Simulation summary

Task: estimate the r2SCAN result for intermetallic Sc4Rh2PtGa [R-3m] (remark: metallic, and in good metals electrons carry most of the heat).
Answer: B/G ratio 2.69, longitudinal sound velocity 5.02 km/s, transverse sound velocity 2.51 km/s, mean sound speed 2.81 km/s, ΘD 323 K and theoretical minimum κL 0.83 W/m-K

Q: What does r2SCAN+rVV10 give for rhenium(VII) fluoride (ReF7) [P-1]?
A: The occupation n_5d per Re atom is 3.4, the normalized first moment of the occupied Re 5d projected density of states about the VBM is -5.33 eV, the occupation n_2p per F atom is 5.4 and the normalized first moment of the occupied F 2p projected density of states about the VBM is -2.29 eV.

Task: estimate the r2SCAN result for BaIr3Si7 (barium iridium silicide) [R-3c].
Answer: Drude plasma frequency 1.82 eV, root mean square (RMS) electron velocity on the Fermi surface 2.58 ×10⁵ m/s, product of electrical resistivity ρ and carrier mean free path λ 44.1 ×10⁻¹⁶ Ω m², min. plasma freq. 1.58 eV, highest plasma frequency ωp in any direction 2.24 eV and ρλ product along the best axis 35.1 ×10⁻¹⁶ Ω m²

Q: What does r2SCAN give for intermetallic SrPd6Cu6 [Immm]?
A: The width of the photon-energy range with hyperbolic dispersion is 0.00 eV and the ⟨ε2^inter⟩ (800–2500 nm) is 30.